Calculated properties

1. (110) face of silicon with one hydrogen atom chemisorbed on each outermost atom, band of the Si-H stretch of SiH bonded to three Si (12 modes per cell), 1.3 nm² cell: GGA-PBEsol (remark: not checked against measurements; rough, from few k-points) in-plane IR intensity per cell (x + y) 770 km/mol
2. amorphous SiO2 with 4.1 OH/nm², band of the bend of OH bonded to Si (mixed with the Si-O stretch of OH bonded to Si; motion of the slab's own bonds; one mode per cell) at the reacting site after the step O-H* + Si2Cl6 → O-Si(SiCl3)Cl2* + HCl (SiCl3 = trichlorosilyl), 1.5 nm² cell: r2SCAN+rVV10 (remark: not checked against measurements; one small patch, and a learned potential made the glass; the product may have lower forms) IIR per cell (E ⊥ surface) 50 km/mol